Computed values

Crystal & Space group & System & Functional & Result & observed \\
\hline
Sc3ZrCu2 & P4/mmm & - & r2SCAN+rVV10 & bulk modulus 87 GPa & - \\
Sr4Zr3TiO12 & P-1 & - & r2SCAN+rVV10 & volume 13.3 Å³/atom & - \\
ScBe3As3 & R-3 & - & BSE on r2SCAN & linear dichroism of the Be K edge 2.22 Mb; depth of the Be K edge's first peak under the conduction band by the Bethe-Salpeter equation -3.0 eV & - \\
Cd4BeTe5 & I-4 & temperature: 300, grain: 20, mass of: Be, mass: 112.4 & Boltzmann equation in r2SCAN, with Be's mass set to 112.4 & mean lattice thermal conductivity in grains of 20 nm at 300 K by the Boltzmann equation in r2SCAN, with one element's mass changed 1.04 W/(m K) & - \\
AgCd2GaS4 & Pmn21 & - & Boltzmann equation in r2SCAN & ratio of the best direction's lattice thermal conductivity to the worst's at 300 K by the Boltzmann equation in r2SCAN 1.11; lattice thermal conductivity in its worst direction at 300 K by the Boltzmann equation in r2SCAN 1.85 W/(m K); mean width of the phonons, as a share of their frequency, in r2SCAN at 300 K 2.2 %; mean lattice thermal conductivity at 300 K by the Boltzmann equation in r2SCAN 1.98 W/(m K) & - \\
AgHg2GaS4 & I-42m & - & HSE06 & static dielectric constant 14.1 & - \\
TiTaN & P4/nmm & - & PBEsol & formation energy -1.25 eV/atom & - \\
CuS2 & Pnnm & - & r2SCAN & density 4.32 g/cm³; energy above competing phases 7 meV/atom; cohesive energy 3.46 eV/atom; states at Fermi level 0.42 per eV per atom & CuS2 (pyrite type, Pa-3): density 4.24 g/cm³ \\
Zr2Si & I4/mcm & - & r2SCAN & product of λ and the phonons' mean square energy in r2SCAN, with any correction for spin-orbit coupling 126 meV²; logarithmic mean energy of the phonons that couple in r2SCAN, with any correction for spin-orbit coupling 21.6 meV & - \\
YCo2B2 & I4/mmm & - & r2SCAN & formation energy -0.53 eV/atom & - \\
Y3Ag4Sn4 & C2/m & - & r2SCAN & phonon-limited resistivity at 300 K 26.6 μΩ cm & - \\
Sc8C3N & R-3m & - & r2SCAN & shear modulus 59 GPa; Young's modulus 146 GPa & - \\
Bi3ScS6 & R-3 & - & phonons at Γ and the response to a field (r2SCAN+rVV10) & static permittivity, as AMSET was given it 33.4; polar phonon's effective energy 30 meV & - \\
CaGa2Se4 & Fddd & - & r2SCANh & theoretical band gap 3.05 eV & - \\
rock-salt VC & Fm-3m & - & r2SCAN & phonon-limited resistivity at 300 K 34.7 μΩ cm & resistivity 150 μΩ cm \\
CoZn3 & I4/mmm & - & r2SCAN & volume 12.7 Å³/atom & - \\
Cu2ZnSiTeSe3 & Cm & - & Boltzmann equation in r2SCAN & share of the lattice thermal conductivity that is tunnelling between modes in r2SCAN at 300 K 2.02 %; ratio of the best direction's lattice thermal conductivity to the worst's at 300 K by the Boltzmann equation in r2SCAN 1.08; lattice thermal conductivity in its worst direction at 300 K by the Boltzmann equation in r2SCAN 5.09 W/(m K); mean width of the phonons, as a share of their frequency, in r2SCAN at 300 K 2.1 %; mean lattice thermal conductivity at 300 K by the Boltzmann equation in r2SCAN 5.25 W/(m K) & - \\
Rb2GeS3 & C2/m & - & HSE06 & theoretical least direct gap 3.48 eV & - \\
Al2Si2O7 & C2/c & - & HSE06 & lattice thermal conductivity in its best direction at 300 K by the Boltzmann equation in HSE06 23.93 W/(m K) & - \\
wolframite-type GaTaO4 & - & - & r2SCAN & net magnetic moment 0.00 μB/atom & - \\
SrZnSe2 & Pmn21 & (010) surface & r2SCAN+rVV10 & surface energy 0.47 J/m2 & - \\
SrIr2P2 & P3221 & - & r2SCAN & density 9.54 g/cm³; energy above competing phases -100 meV/atom; cohesive energy 5.60 eV/atom & - \\
Zr4Pd2N & Fd-3m & - & r2SCAN & bulk modulus 164 GPa & - \\
AgCu2PS4 & Pmn2_1 & (010)-oriented surface & r2SCAN & ionization energy 5.34 eV & - \\